Calculated properties

With DFT-r2SCAN, we obtain for an O atom (bonded to 1 In, 1 Ga and 2 Zn at 1.90 to 2.24 Å) in amorphous In-Ga-Zn oxide (In:Ga:Zn = 3:2:1) (defect-free, quenched sample 4) (remark: such values missed their lab check; a learned potential made the glass) a C_Q (e²qQ/h) of ¹⁷O of 2.49 MHz and a quadrupolar asymmetry of 0.26.

Calculations on a Cd–Fe defect pair (Cd_{Ga}–Fe_{Ga}) in α-gallium(III) nitride (charge -1, spin 5/2, about Cs symmetry, nucleus: Ga with 4 N at 1.94 to 1.95 Å, 3.17 Å from the atom with the most spin, mean of 2 alike, the lower in isotropic coupling's size of 2 such) with PBEsol on HSE06 geometries yield a ⁶⁹Ga nuclear quadrupole coupling eQV_zz/h of 2.44 MHz and a spin density integrated over the atom's Voronoi cell of 0.012 electrons.